First-principles data

- H-passivated Si(111) (initially one H per top-layer Si) with HCl added at a coverage of 0.9 nm⁻², recoil ejection of H from the surface, 3.593 eV H recoil perpendicular to and away from the surface, outermost site, 1 H–Si surface bond, cell area 1.15 nm², 0 K, one run: r2SCAN molecular dynamics sphere-integrated magnetic moment on the H after 2.18 fs 0.00 μ_B, sphere-integrated magnetic moment on the H after 5.1 fs 0.00 μ_B, sphere-integrated magnetic moment on the H after 9.62 fs 0.33 μ_B, sphere-integrated magnetic moment on the H after 15.06 fs 0.36 μ_B